Simulation summary

HSE06-D3(BJ)//r2SCAN+rVV10 run on 2×1-reconstructed Si(100) with OH and H sharing each dimer and no alternation of the OH side along the row, reaction O-H* + O-Si(SiCl3)Cl2* → (O)2Si(SiCl3)Cl* + HCl (later ligand exchange; following O-H* + Si2Cl6 → O-Si(SiCl3)Cl2* + HCl; the grafted Si is bonded to one O of the surface; SiCl3 = trichlorosilyl), surface supercell of 1.18 nm² (remark: r2SCAN+rVV10 missed its lab check on barriers; may be largely strain) finished: activation barrier = 1.16 eV, reverse barrier (from the adsorbed products) = 0.32 eV